bare Rh(111) slab, surface Rh atom (bonded to 9 Rh, and to S of the adsorbate; 0.1 Å above the adsorbate-free surface's top heavy atom) beside reacted thiophene (rearranged), coverage 1.01 per nm² by r²SCAN+rVV10 (remark: other products may be lower) => shortest Rh–Rh bond length 2.68 Å, longest Rh–Rh bond 2.74 Å, d(Rh–S_ads) 2.25 Å